Calculated properties

compound  case  theory  remark  result
initially bare Mo(211), after adsorbing 1.0 S per nm²  0.97 nm² cell  r2SCAN+rVV10  r2SCAN+rVV10's magnetism here may be an artefact; this method missed its lab check on level shifts  vacuum level relative to the Fermi level 4.26 eV; work-function difference, modified minus unmodified surface 0.06 eV
TS1 of aqueous Si-Si oxidation by H<sub>2</sub>O<sub>2</sub> in the Si cluster model Si(OH)<sub>3</sub>-SiH<sub>2</sub>SiH<sub>3</sub>  3 further explicit waters, etchant at 1 mol/L, multistep oxidation; at this point: Si-O forms and H transfer  ωB97M-V/SMD//B3LYP-D4  -  Wiberg bond order (WBO) of the silicon–silicon bond to the leaving group 0.85; IAO charge on the central Si atom 1.53 e; IAO partial charge of the leaving silicon atom 0.09 e; WBI(Si–O, forming) 0.36
F-modified Si(100) (13.5 F nm⁻² added to the bare p(2×2) buckled-dimer reconstruction)  one impact of a neutral 25 eV Xe atom, incident normal to the surface, aimed at a point 0.1 Å from the highest Si atom, on a line 1.30 Å from F 0.8 Å above the top and 1.50 Å from F 0.6 Å above the top, slab at 0 K, depths below the host's highest atom, with negative values above it  r2SCAN molecular dynamics  one trajectory, not a mean  kinetic energy of the impinging particle at a simulation time of 1.3 fs 25.03 eV; kinetic energy of the impinging particle at a simulation time of 11.6 fs 24.90 eV; kinetic energy of the impinging particle at a simulation time of 22.4 fs 23.73 eV; kinetic energy of the impinging particle at a simulation time of 33.8 fs 18.69 eV; kinetic energy of the impinging particle at a simulation time of 44.3 fs 10.09 eV; kinetic energy of the impinging particle at a simulation time of 49.6 fs 6.44 eV
amorphous indium-gallium oxide (1:1 In:Ga)  O atom (bonded to 2 In and 1 Ga; 3.00 Å from the defect) at an O vacancy holding one H (charge -1; as H on metal; the missing O was bonded to 2 In and 1 Ga; nearest metals Ga at 1.9 Å, In at 2.3 Å, In at 2.5 Å, In at 3.6 Å and Ga at 3.7 Å)  r2SCAN meta-GGA  such values missed their lab check; a learned potential made the glass; it may ionize in a larger cell; metals trap two of the electrons, and in HSE06 such forms are almost never as stable as charge +1  NQCC C_Q for ¹⁷O 3.82 MHz; asymmetry parameter η of the electric field gradient tensor 0.54